Calculated properties

DFT (PBEsol) run on tetragonal PbTiO3 [P4mm], -1% biaxial strain in the (001) plane finished: strain normal to the (001) plane = 3.520 %
MACE-MPA-0+D3(BJ) (machine-learned potential) run on SnGeO3 [R32] (remark: without LO-TO splitting) finished: highest zone-center phonon = 566 cm-1